First-principles data

LuMn2Rh4Sn intermetallic (space group P4/mmm) | DFT-r2SCAN | mass per unit volume 10.73 g/cm³ | energy above the lowest-energy combination of other phases -18 meV/atom | cohesion energy 5.16 eV per atom | total DOS at the Fermi energy 0.25 per eV per atom
thallium gallium tin selenide (TlGaSn2Se6) (space group P1) | DFT-r2SCAN | mass per unit volume 5.35 g/cm³ | energy above the lowest-energy combination of other phases 11 meV/atom | cohesion energy 3.18 eV per atom; vs experiment: TlGaSn2Se6 (trigonal, R3): density = 5.6301 g/cm³ (X-ray density)